Computed values

Si(100)-(2×1), with one H on each dimer atom, etch step H2O2(g) → H2O (near the surface, with no covalent bond to it) + O (on the site's own Si and its neighbour Si), with the surface's Si-Si parted (the first reaction of H2O2 near the Si-O back bond of (*O)(*Si)(*SiH)SiH; O inserted in one of its back bonds), 1.18 nm² cell by r2SCAN+rVV10 -> scissile O–O bond length in the transition-state geometry 1.71 angstrom, lower bound on the imaginary frequency of the transition state 350 cm-1